Computed values

one added water molecule (whole or as two hydroxyls) in amorphous In-Ga oxide (In:Ga = 1:1), at a site beside a void where it rests at charge 0 as two hydroxyls, with O bonded to Ga at 1.86 Å, In at 2.14 Å, and O bonded to Ga at 2.01 Å, In at 2.41 Å, In at 2.60 Å, Fermi level at the conduction band minimum, against water vapour / HISS (remark: a learned potential made the glass; not checked against measurements, and a related check on crystals missed; without dispersion; one site in one model) / formation energy in charge state 0: -0.61 eV
Ir(CH2CHCHCH2)Cp adsorbed on Ir(211) / detailed balance with unit sticking on rev-vdW-DF2 (remark: this method missed its lab check on binding energies) / desorption rate constant at 200 °C, log10(k/s⁻¹): -28.8 / desorption rate constant at 300 °C, log10(k/s⁻¹): -20.5 / desorption rate constant at 400 °C, log10(k/s⁻¹): -14.6
gaseous In(SH)3⁻, doublet, anion of: tris(sulfanyl)indium / ωB97X-D3(BJ) / In partial atomic charge (Hirshfeld): 0.14 e / stockholder (Hirshfeld) charge on each SH fragment: -0.38 e / Hirshfeld spin population on the In atom: 0.66 / Hirshfeld spin population on each sulfanyl ligand: 0.12
baddeleyite-type hafnia, complex formed by the hydrogen interstitial and nitrogen at the oxygen position, lowest-energy structure taken separately for each charge / r²SCAN (remark: not checked against measurements) / Ω_rel at q = 0: 0.9 Å³ / dE_f/dε for biaxial strain in the (001) plane, tension positive, q = 0: -87 meV/% / dE_f/dε (uniaxial stress ∥ [100], tensile ε > 0, q = 0): -7 meV/%